Computed values

spinel magnesium indium selenide, neutral In on the Mg site, periodic cell with 28 atoms
functional: DFT-LDA
computed HOMO-LUMO energy gap ΔE_HL: 0.000 eV

Pt5S3Se5Te2 [P3m1], As substituting for S (site 3 of 3), 1 in 9
functional: HSE06+D3(BJ)
remark: doubtful: it includes the strain energy of another functional's geometry
substitutional energy: 0.21 eV

rhombohedral MgZn6O7 [R3m], neutral Mg on the Zn site (site 5 of 6), periodic cell with 42 atoms
functional: DD-PBE0
computed largest energy gap near the Fermi level: 3.295 eV
computed HOMO-LUMO energy gap ΔE_HL: 3.295 eV

tetragonal Pt2CuAl [P4/mmm], Ta-for-Al substitution, 1 in every 8 substituted
functional: DFT (PBEsol)
DOS within ~0.4 eV of E_F: 0.236 states/eV per atom

orthorhombic ZnGa8Al2 [Cmmm], Hg-for-Al substitution, 1 in every 6 substituted
functional: BEEF-vdW
remark: doubtful: it includes the strain energy of another functional's geometry
substitutional energy: 0.47 eV

CuAl2-type iron distannide, Rh-for-Sn substitution, 1 in every 16 substituted
functional: r2SCAN meta-GGA
remark: not the ground state
DOS within ~0.4 eV of E_F: 0.555 states/eV per atom
spin polarization around the Fermi energy: -34.18 %
total magnetization of the cell: 16.05 Bohr magnetons
highest spin moment of any atom: 2.311 Bohr magnetons

cubic NbMo [Fd-3m]
functional: HISS
computed E_gap: 0.00 eV

trigonal PbMn2O6 [P-31m], (11-20) facet, slab thickness = 9.8 Å
functional: DFT (PBEsol)
remark: not the ground state
DOS within ~0.2 eV of E_F: 0.238 states/eV per atom
spin polarization around the Fermi energy: 40.36 %
highest spin moment of any atom: 2.271 Bohr magnetons

cubic LaYRuCu [F-43m]
functional: SevenNet-l3i5 (machine-learned potential)
volume: 21.8 Å3/atom

triclinic Cs2Se2O5 [P1]
functional: EV93
computed largest energy gap near the Fermi level: 3.903 eV
computed HOMO-LUMO energy gap ΔE_HL: 3.903 eV

HgZn4STe4 [Cm], neutral Zn interstitial, 30-atom cell
functional: HSE06 hybrid DFT
computed largest energy gap near the Fermi level: 1.040 eV
computed HOMO-LUMO energy gap ΔE_HL: 1.040 eV

TlCuHfS3 [Cmcm]
functional: r2SCAN meta-GGA
formation energy: -1.19 eV/atom

In2Sb4Se4Te5, Ge-for-Sb substitution (site 3 of 4) in a sheet, Ge doping level: 25%
functional: r2SCAN meta-GGA
lattice parameter a: 4.086 Å
unit cell dimension b: 21.97 Å
vertical height h between the lowest and highest atoms: 7.140 Å
average distance from the impurity site to the 6 nearest atoms: 2.936 Å
ΔA_atom/A_atom: -1.490 %

rhombohedral BaRhPt2Ga4 [R-3m], (10-10) facet, slab thickness = 6.1 Å
functional: BEEF-vdW
vacuum work function: 3.97 eV

tetragonal NbWMo2 [P4/mmm], neutral Mo on the Nb site, periodic cell with 32 atoms
functional: r2SCAN-L
DOS within ~0.4 eV of E_F: 0.496 states/eV per atom

low-pressure magnesium boron nitride, Pd-for-B substitution, 1 in every 8 substituted
functional: optB86b-vdW
computed largest energy gap near the Fermi level: 1.102 eV
computed HOMO-LUMO energy gap ΔE_HL: 0.000 eV

TiCu2, slab model of the (10-10) surface, thickness ~7 Å, Ag replacing the outermost Cu atoms
functional: HSE06 hybrid DFT
computed E_gap: 0.00 eV

hexagonal ScIr6Si4 [P-6m2], As-for-Si substitution (6-fold site), 1 in every 12 substituted
functional: r2SCAN meta-GGA
lattice parameter a: 7.010 Å
lattice parameter c: 3.766 Å
average distance from the impurity site to the 6 nearest atoms: 2.502 Å
relative change in mean atomic volume: 0.651 %

TlInAl2Po4 [I422]
functional: DFT (PBEsol)
Debye temperature from elastic wave velocities: 149.2 K

scheelite strontium tungstate, Lu-for-Sr substitution, Lu doping level: 10%
functional: DFT (PBEsol)
total magnetization of the cell: 0.946 Bohr magnetons

Ga2S2Te [I41md]
functional: HSE06 hybrid DFT
computed E_gap: 3.07 eV

tetragonal Sc2Mn2CSi2 [I4/mmm], (100) facet, slab thickness = 7.5 Å
functional: DFT (PBEsol)
DOS within ~0.2 eV of E_F: 0.778 states/eV per atom
spin polarization around the Fermi energy: -14.41 %
highest spin moment of any atom: 1.575 Bohr magnetons

trigonal Zr2Pt3Se10 [P-3m1], neutral Pt-site vacancy (site 2 of 2), 45-atom supercell, elemental reference states
functional: vdW-DF2
remark: doubtful: it includes the strain energy of another functional's geometry
E_form: 2.69 eV

tetragonal ordered In0.8Ga0.2N [I-4], C-for-N substitution (next to 4 In), 1 in every 15 substituted
functional: HSE06 hybrid DFT
remark: doubtful: it includes the strain energy of another functional's geometry
substitutional energy: 3.58 eV